Eu2In(101) (space group Pnma, No. 62), outermost layer In, subsurface Eu and 2 Eu
functional: r2SCAN
outward relaxation of surface In atoms relative to the slab center: -0.21 Å

Sn2SeS3 (space group P-1, No. 2)
functional: r2SCAN+rVV10
atomic volume: 24 A^3/atom

wurtzite-stannite Cu2HgGeS4 (space group Pmn21), (120) surface, ending in Ge over CuS, from the bulk band edges
functional: HSE06
ionization potential (IP): 5.8 eV

AsO2(001) (space group Pnma, No. 62), outermost layer 2 O (out of AsO2), subsurface As, As (out of AsO2), 2 O, 2 O, AsO2, As, As and AsO2, from the bulk band edges
functional: HSE06
electron affinity: 2.9 eV

Zn3BeSe4 (space group P-43m), Be on Zn's site, in the growth that favours it most
functional: r2SCAN with HSE06 band edges
formation energy E_f of the defect with charge 0 for a Fermi level at the top of the valence band: 0.08 eV

Hg3Se2Cl2 (space group I213), Cl vacancy, in the growth that favours it most
functional: r2SCAN+rVV10 with HSE06 band edges
energy of defect formation with the Fermi level at the gap centre: 0.11 eV

Sr3Ag2(01-12) (space group R-3, No. 148), outermost layer Sr, subsurface SrAg
functional: r2SCAN
work function: 2.7 eV

RhCu2(10-10) (space group P-3m1, No. 164), outermost layer Cu, subsurface Rh
functional: r2SCAN
outward relaxation of surface Cu atoms relative to the slab center: -0.27 Å

Sc3PtSi3 (space group Pnma, No. 62), As in dilute solid solution
functional: r2SCAN
remark: it replaces Si
dissolution energy at saturation: 0.92 eV
solute relaxation volume: 1.5 Å³ per solute atom

defect chalcopyrite CdGa2Te4 (space group I-4), (110) surface, ending in half a plane of CdGa over Te
functional: r2SCAN+rVV10
onset of empty surface states below the bulk CB edge: 0.21 eV
direction-averaged surface stress (tensile positive): 0.7 N/m

bixbyite In2O3, migration of the Cl interstitial, 1+ charge state
functional: RPA+ on HSE06's orbitals
remark: this method missed its lab check
activation energy for 3D migration: 1.52 eV

cubic Sc2O3 (space group Ia-3), Al on Sc's site next to a vacancy of Sc
functional: HSE06
ε(0/-3) − Ev: 1.97 eV
Ec − ε(0/-3): 3.73 eV